Simulation summary

| Crystal | Space group | System | Method | Enthalpy of formation [eV atom⁻¹] | measured |
|---|---|---|---|---|---|
| Eu2BiO4Cl | P4mm | - | r²SCAN+rVV10 | -2.59 | - |
| Ta4NiP2 | Cmcm | - | r2SCAN | -0.65 | - |
| Ni5Sb | C2/m | - | r2SCAN | -0.03 | - |
| ordered ZnSe0.8S0.2 | R3m | - | r2SCAN | -0.87 | - |
| V2Pt | P-62m | - | PBE | -0.20 | - |
| K6AsI3 | R-3 | - | PBE | -0.99 | - |
| Co2ZnGa | I4/mmm | - | r2SCAN | -0.07 | - |
| LiCo2O4 | Fd-3m | - | r²SCAN+rVV10 | -1.56 | - |
| MgV7H8 | Fm-3m | - | PBE | -0.10 | - |
| Ag4Fe2Cr2O11 | P321 | - | r²SCAN+rVV10 | -1.20 | - |
| NaCdPb | Pnma | - | r2SCAN | -0.17 | - |
| Cr2O3F3 | R3 | - | r²SCAN+U | -2.20 | - |
| TiMo3BeB | Aem2 | - | r2SCAN | -0.31 | - |
| ordered Mg1.5Cd1.5Bi2 | P3m1 | - | r2SCAN | -0.14 | - |
| AlNb3O6 | P6_3/mcm | - | PBEsol | -2.58 | - |
| Cs2LiFeF6 | P-3m1 | - | r²SCAN+U | -2.96 | - |
| BaCoF4 | Cmc2_1 | - | r2SCAN | -3.21 | - |
| Ba3Sb2 | P-3m1 | - | r2SCAN | -1.28 | Ba3Sb2 (phase not stated): formation enthalpy = -733 kJ/mol |
| OsBe2B2 | Imm2 | - | PBE | -0.07 | - |
| SmAuAs2 | Pnma | - | r2SCAN | -0.87 | - |
| TiFeGe | P-62m | nonmagnetic calculation | r2SCAN | -0.36 | - |
| PdGa2I8 | C2/m | - | rev-vdW-DF2 | -0.38 | - |
| Lu2Ag2In | P4/mbm | - | r2SCAN | -0.38 | - |
| A15 Zr3Sn | Pm-3n | - | r2SCAN | -0.40 | - |
| Sc2W3O12 | R3 | - | r2SCAN | -2.74 | Sc2W3O12 (Pbcn): formation enthalpy = -4657 kJ/mol, or -2.839 eV/atom |
| K2CuAlP2 | Ibam | - | PBE | -0.46 | - |
| ZnS2O7 | P2_1/c | - | r2SCAN | -1.42 | - |
| Na2TiTeO6 | R3 | - | r2SCAN | -2.13 | - |
| CsIn2NbSe6 | P1 | - | HSEsol | -0.81 | - |
| Mn5P2Se2 | Pccm | - | r2SCAN | -0.70 | - |
| Hf3InC | Pm-3m | - | r2SCAN | -0.55 | - |
| M-type LuTaO4 | C2/c | - | r2SCAN | -3.52 | - |